| formula | space group | case | theory | enthalpy of solution of H substituting for C [eV] | enthalpy of solution of H substituting for C at the solubility limit [eV] | ΔV per H-for-C substitution [Å^3] |
|---|---|---|---|---|---|---|
| Ti₂V₂C₃ | No. 12 | isolated H impurity | r²SCAN | 0.09 | 0.99 | -2.3 |
| ordered Zr₀.₅Ti₀.₅C | No. 166 | isolated H impurity | r²SCAN | -1.34 | -0.44 | 1.2 |
| Hf₃Al₃C₅ | No. 194 | isolated H impurity | r²SCAN | 1.43 | 1.70 | -0.7 |